First-principles data

- La₂W₂O₉ [P-1]: DFT-r2SCAN magnetization M 0.00 μ_B/atom
- TlHoTe₄ [P4/nbm]: r²SCAN+rVV10 (remark: 4f moments left out) magnetization M 0.00 μ_B/atom
- LaMnSbO₆ [P312]: DFT-r2SCAN magnetization M 0.00 μ_B/atom
- digallium pentatelluride [I4/m]: DFT-HSE06 magnetization M 0.00 μ_B/atom
- LuIn17Al6O36 [P1]: DFT-r2SCAN magnetization M 0.00 μ_B/atom
- La₂Pd₂O₇ [Fd-3m]: DFT-HSE06 magnetization M 0.00 μ_B/atom
- tritin octafluoride [P2₁/c]: r²SCAN+rVV10 magnetization M 0.00 μ_B/atom
- SrP₃ [C2/m]: DFT-r2SCAN magnetization M 0.00 μ_B/atom
- Hf₂Ni [I4/mcm]: DFT-r2SCAN magnetization M 0.00 μ_B/atom
- Y₂AgTe [Cmcm]: DFT-r2SCAN magnetization M 0.00 μ_B/atom
- MgV2O6 [Pnma]: DFT-r2SCAN magnetization M 0.00 μ_B/atom
- Hf₆CoGa₂ [P-62m]: DFT-r2SCAN (remark: the magnetic order is undecided) magnetization M 0.04 μ_B/atom
- Ti2TcAl [Fm-3m]: DFT-r2SCAN magnetization M 0.00 μ_B/atom
- KCuZnTe₂ [I-4m2]: DFT-r2SCAN magnetization M 0.00 μ_B/atom
- Ho₂IrGe [P2₁/m]: DFT-r2SCAN (remark: 4f moments left out) magnetization M 0.00 μ_B/atom
- Ti₃TcZn₂ [P4/mmm]: DFT-r2SCAN (remark: the magnetic order is undecided) magnetization M 0.09 μ_B/atom
- Cu₂ZnSnSe₂S₂ [C2]: DFT-r2SCAN magnetization M 0.00 μ_B/atom
- Mg₄Ga₈Sn₄AsN₁₅ [Cm]: r²SCANh magnetization M 0.00 μ_B/atom
- Pu₂Cu₇ [R-3m]: DFT-r2SCAN magnetization M 1.33 μ_B/atom
- CaZn₁₁Ti₂₄O₆₀ [Imm2]: DFT-r2SCAN magnetization M 0.00 μ_B/atom
- Sr₁₁LaFe₆Mo₆O₃₆ [P1]: r²SCAN+U magnetization M 0.15 μ_B/atom
- Cu2SiTe2S [Imm2]: r²SCAN+rVV10 magnetization M 0.00 μ_B/atom
- Sr₄Sn₁₁TaO₁₆ [P1]: DFT-r2SCAN magnetization M 0.00 μ_B/atom
- NaTlNiF₆ [P-31c]: DFT-HSE06 (remark: the magnetic order is undecided) magnetization M 0.22 μ_B/atom